Calculated properties

Zr4AuAs in P4/mcc, Ti dopant on a Zr site (TiZr), 1 of 16 replaced by HSE => energy of substitution 0.6 eV
Ag2HgGeS4 in I-42m, Se dopant on a S site (SeS), 1 of 16 replaced by SevenNet-0 (machine-learned potential) => energy of substitution 0.0 eV